DFT results

amorphous SiO₂ network averaging 1/6 OH group per Si atom (model stoichiometry Si₃₆O₇₅H₆), one Kr atom, at one cell's lowest site, centred 3.48 Å from the nearest atom of the undisturbed glass, closest contact Kr to O 3.50 Å, at rest by r2SCAN+rVV10 (remark: the glass is a bond-switching model) => highest harmonic frequency of the guest (host atoms fixed) 50 cm^-1, guest harm. vib. freq. (2nd highest, glass fixed) 30 cm^-1, 3rd highest harmonic eigenfrequency of the guest with the glass immobilised 20 cm^-1
gaseous InMeI2, name: diiodo(methyl)indium by ωB97M-V without VV10//ωB97X-D3(BJ) => net dipole moment 2.61 D
bulk AlF3 [R-3c], etch reaction AlF3(s) + HBr(g) → AlF2Br(g) + HF(g) by ωB97M-V//r2SCAN+rVV10 (remark: only r2SCAN+rVV10 has a lab check's verdict) => overall reaction energy, normalized per atom removed 3.47 eV
dissociation of adsorbed cyclo[CH₂CH₂CH₂CHCH] into cyclo[CH₂CH₂CHCHCH]* and H* on Al/Ir-terminated IrAl(110) by rev-vdW-DF2 => d_TS(C-H), breaking bond 1.51 Å, rigid-slab imaginary frequency at the first-order saddle point, given as a positive number 736 cm^-1, Bader charge on the adsorbate in the transition state (net) -0.19 e, ZPVE correction to the forward barrier height -0.13 eV
hexagonal La₂O₃ [P3̄m1, no. 164], pair made of a substitutional F impurity at the O site and a missing La atom, in its lowest form at each charge by HSE (remark: the supercell may bias an open shell's anisotropy; not checked against measurements) => (-3/-4) charge transition level above the VBM at +1.5% hydrostatic volume change 5.239 eV, ε(-3/-4) − E_VBM at -2% biaxial (001) strain 5.376 eV, Fermi level above E_V at which the stable charge state changes between -3 and -4, for the lowest-energy defect orientation at -1% strain under uniaxial stress along [100] 5.254 eV, Fermi level above E_V at which the stable charge state changes between -3 and -4, for the lowest-energy defect orientation at +1% strain under uniaxial stress along [100] 5.243 eV
TiN(111), with a full layer of NH in the places of the next N, reaction N-H* + SiMe3(NMe2) → N-SiMe3* + HNMe2 (SiMe3(NMe2) = (dimethylamino)trimethylsilane), 0.93 nm² cell, gas at 10 Pa by transition-state theory on r2SCAN+rVV10 (remark: this method missed its lab check on sticking probabilities) => Arrhenius activation energy E_a with the adsorbed state as initial state, T = 250 °C 2.60 eV, log10(ν / s⁻¹) of the reaction out of the adsorbed state at 250 °C 9.2, common logarithm of the forward reaction rate coefficient (per second, from the adsorbed state) at 250 °C -15.9, lg(k_rev/s⁻¹), T = 250 °C -16.1, log10 of the fraction of impinging molecules that react at 250 °C -28.1
Ru(0001) with 4.0×10¹⁴ cm⁻² Cl adsorbed on the terrace, etch step *RuO3 + *Cl → RuO3Cl(g) (the Ru is an adatom, and takes Cl from the terrace), 1.01 nm² cell by r2SCAN+rVV10 (remark: not checked against measurements; the open-shell product is less sure) => E_rxn to the isolated products 6.61 eV
WF₆* on bixbyite In₂O₃(111) fluorinated with 3.4 bridging F per nm², coverage 0.56 per nm², intact by r2SCAN+rVV10 (remark: at best metastable, as a reacted form is lower in r2SCAN+rVV10; a bond of the surface opens) => net Bader charge of the adsorbate -0.39 e, adsorbate-induced shift of the vacuum level 0.58 eV